Calculated properties

* amorphous Ga-Zn oxide (Ga:Zn = 1:5), O atom (bonded to 4 Zn; 3.85 Å from the defect) at an O vacancy holding one H (charge -1; as H on metal; the missing O was bonded to 1 Ga and 3 Zn; nearest metals Zn at 1.6 Å, Zn at 2.2 Å, Zn at 2.2 Å, Ga at 2.3 Å and Zn at 3.3 Å): LAK on r2SCAN geometries (remark: such values missed their lab check; a learned potential made the glass; it may ionize in a larger cell; metals trap two of the electrons, and in HSE06 such forms are almost never as stable as charge +1; the sign means little, as η is near 1) quadrupole coupling C_Q of ¹⁷O -1.54 MHz
* amorphous Ga-Zn oxide (Ga:Zn = 1:1), O atom (bonded to 2 Ga and 1 Zn; 3.12 Å from the defect) at an O vacancy with one H 2.2 Å away (charge -1; as H on metal; the missing O was bonded to 1 Ga and 3 Zn; the metals nearest to the vacant site are Ga at 1.5 Å, Zn at 1.7 Å, Zn at 1.8 Å, Zn at 2.0 Å and Ga at 3.3 Å): LAK on r2SCAN geometries (remark: such values missed their lab check; a learned potential made the glass; metals trap two of the electrons) quadrupole coupling C_Q of ¹⁷O 5.75 MHz
* amorphous multicomponent oxide with In, Ga and Zn cations in a mole ratio of 3:2:1, O atom (bonded to 3 In and 1 Zn at 2.11 to 2.32 Å), defect-free, melt-quenched sample 3: r2SCAN with semicore states (remark: such values missed their lab check; a learned potential made the glass) quadrupole coupling C_Q of ¹⁷O -3.22 MHz
* In-Zn-O in the amorphous phase (In:Zn at. ratio 2:1), O atom (bonded to 3 In and 1 Zn; 3.09 Å from the defect) at interstitial H (charge -1; as H on metal; nearest metals In at 1.9 Å, In at 2.0 Å, Zn at 2.9 Å, In at 3.1 Å and In at 3.1 Å): LAK on r2SCAN geometries (remark: such values missed their lab check; a learned potential made the glass; usually not the lowest form at this charge) quadrupole coupling C_Q of ¹⁷O -1.92 MHz
* amorphous In-Ga-Zn oxide (In:Ga:Zn = 2:1:3), O atom (bonded to 1 In and 3 Zn at 1.95 to 2.11 Å), defect-free, quenched sample 6: LAK on r2SCAN geometries (remark: such values missed their lab check; a learned potential made the glass; the sign means little, as η is near 1) quadrupole coupling C_Q of ¹⁷O -2.15 MHz
* amorphous In-Ga-Zn oxide (In:Ga:Zn = 2:3:1), O atom (bonded to 3 Ga; 2.95 Å from the defect) at an O vacancy holding one H (charge +1; as H on metal; the missing O was bonded to 1 In and 2 Ga; nearest metals Ga at 1.8 Å, In at 2.2 Å, Ga at 2.5 Å, Ga at 3.4 Å and Ga at 3.8 Å): HSE06 on r2SCAN geometries (remark: such values missed their lab check; a learned potential made the glass) quadrupole coupling C_Q of ¹⁷O 5.99 MHz
* In-Zn-O in the amorphous phase (In:Zn at. ratio 1:2), O atom (bonded to 2 In and 2 Zn at 1.92 to 2.40 Å), defect-free, melt-quenched sample 7: LAK on r2SCAN geometries (remark: such values missed their lab check; a learned potential made the glass; the sign means little, as η is near 1) quadrupole coupling C_Q of ¹⁷O 2.67 MHz
* In-Ga-O in the amorphous phase (In:Ga at. ratio 1:2), O atom (bonded to 3 In and 1 Ga at 1.88 to 2.43 Å), defect-free, melt-quenched sample 4: LAK on r2SCAN geometries (remark: such values missed their lab check; a learned potential made the glass) quadrupole coupling C_Q of ¹⁷O -2.87 MHz